Computed values

When unstrained Sr2Ta2O7 (Cmcm) is measured, the band gap is 4.6 eV (powder). We ran DFT-HSE06 on Sr2Ta2O7 (space group Cmc2_1) (+1.5% [010] uniaxial strain) and found that its computed min. direct gap is 4.372 eV.
When GaAl5P5N (space group P3m1) is calculated with GFN1-xTB (tight binding), the minimum optical phonon frequency ω_min at the Γ point (imaginary modes negative) is 49.66 cm-1.
We ran HSEsol on epsilon-TeI4 (-1.2% (001) biaxial strain) (remark: doubtful: the step to a band edge, which was taken from another method's bands, may not hold here) and found that its computed electronic band gap is 2.4 eV.
We ran DFT-PBEsol on Fe5CoNi (space group R3m) (+1.5% (10-10) biaxial strain) (remark: doubtful) and found that its ε_⊥ (normal to the (10-10) plane) is -0.569 %.
We ran WC on HfTe2 (space group P6_3mc) (-1.6% (0001) biaxial strain) and found that its density of states within about 0.2 eV of the Fermi energy is 0.299 states/eV per atom.
When WMo3TiC5 (space group Amm2) (using the WMo3CrC5 cell parameters) is calculated with DFT-PBEsol, the density of states within about 0.2 eV of the Fermi energy is 0.461 states/eV per atom.
When In4NP3 (space group Pmm2) is calculated with DFT-PBEsol, the computed electronic band gap is 0.0 eV.
When Ti4NiAl5 (space group P4/mmm) is calculated with DFT-HSE06, the computed electronic band gap is 0.0 eV.
We ran HSE06+BSE on layered hexagonal MgMoN2 and found that its median optical transition energy E_med is 4.525 eV.
When MoW2Al6 (space group C222) (under 6 GPa pressure) is calculated with DFT-HSE06, the computed electronic band gap is 0.0 eV.
When Sc4S3 (space group Cmmm) is calculated with DFT-r2SCAN, the largest Sc–ligand distance in the first coordination shell is 2.575 Å.
When AlB2N2Sb (space group P3m1) is calculated with DFT-PBEsol, the atomic volume is 11 Å^3/atom.
When In2Sc3Ga2P7 (space group I4mm) is calculated with MACE-MPA-0 (machine-learned potential), the minimum optical phonon frequency ω_min at the Γ point (imaginary modes negative) is -49.52 cm-1.
When Fe3CoPd4 (space group C2/m) is calculated with EAM (force field), the VRH shear modulus G is 56.82 GPa, the VRH Young's modulus is 154.3 GPa, the Poisson's ratio ν_H in the Hill approximation is 0.358, the longitudinal sound velocity v_l (polycrystalline) is 5.026 km/s, the polycrystalline transverse sound velocity is 2.363 km/s and the Debye characteristic temperature from elastic data is 334.2 K.
When PuGa2 (space group P6/mmm) (+1.5% (11-20) biaxial strain) is calculated with DFT-PBEsol, the ε_⊥ (normal to the (11-20) plane) is -1.061 %.
When Na2SnBrI3 (space group I4mm) (under 6 GPa pressure) is calculated with DFT-r2SCAN, the atomic volume is 34 Å^3/atom.
We ran PBEsol+DMFT on Ru7Ir (space group I4/mmm) (on the lattice of Fe7Ir) and found that its computed electronic band gap is 0.0 eV.
When ZrGeO4 (space group I41/amd) is calculated with rigid-ion Morse (force field), the elastic stiffness c44 is 46.76 GPa, the Poisson's ratio ν_H in the Hill approximation is 0.358, the longitudinal sound velocity v_l (polycrystalline) is 7.879 km/s, the polycrystalline transverse sound velocity is 3.707 km/s and the Debye characteristic temperature from elastic data is 545.4 K.
When unstrained CoPd3 (phase not stated) is measured, the saturation moment per atom is 0.85 μB (extrapolated to 0 K and infinite field, magnetic induction). When CoPd3 (space group P4/nmm) (using the CoNi3 cell parameters) is calculated with MS0, the net magnetization is 0.5 Bohr magnetons per atom.
We ran MVS on CrIr3 (space group P6_3/mmc) (+1.5% [0001] uniaxial strain) and found that its net magnetization is 0.3 Bohr magnetons per atom.
When Pb3Zn4Te7 (space group Cm) is calculated with DFT-r2SCAN, the atomic volume is 35 Å^3/atom.
When Y2Pt3PdAl2 (space group P3m1) (-1.5% axial strain along [0001] at fixed cross-section) is calculated with DFT-HSE06, the computed electronic band gap is 0.0 eV.
We ran Stillinger-Weber (force field) on Cd2Hg4Se3S3 (space group P1) (-1% biaxial strain in the (010) plane) and found that its elastic strain energy is 1.691 meV/atom and its direction-averaged in-plane stress σ_ip (positive for tension) is -1.035 GPa.
When IrNi3Ru6Al2 (space group P3m1) is calculated with DFT-PBEsol, the computed electronic band gap is 0.0 eV.
We ran DFT-PBEsol on Ru4IrCo (space group P3m1) (-2.4% [11-20] uniaxial strain) and found that its net magnetization is 0.2 Bohr magnetons per atom.
When SrCu2O3 (space group Cmmm) (+2.4% shear strain between [001] and [010]) is calculated with DFT-PBEsol, the density of states within about 0.2 eV of the Fermi energy is 0.312 states/eV per atom, the elastic strain energy is 0.440 meV/atom and the tangential stress is 0.442 GPa.
We ran DFT-PBEsol on Sr2SnBi2 (space group Immm) and found that its enthalpy of formation is -0.7 eV per atom.
We ran DFT-HSE06 on LiNbIrAl (space group P-42m) (+1.6% biaxial strain in the (100) plane, other dimensions held) and found that its elastic strain energy is 8.918 meV/atom and its direction-averaged in-plane stress σ_ip (positive for tension) is 5.909 GPa.
We ran DFT-r2SCAN on C6H8N8O8 (space group C2/m) (under 3 GPa pressure) and found that its computed electronic band gap is 1.0 eV.
We ran HISS on Fe3B (space group Pnma) (-1% (010) biaxial strain) and found that its net magnetization is 1.9 Bohr magnetons per atom.
When Fe2Co3 (space group P3m1) (-1% [0001] uniaxial strain) is calculated with CHGNet 0.3.0 (machine-learned potential), the atomic volume is 11 Å^3/atom.
When HfNbSe2Te2 (space group P3m1) is calculated with r²SCAN+rVV10, the atomic volume is 26 Å^3/atom.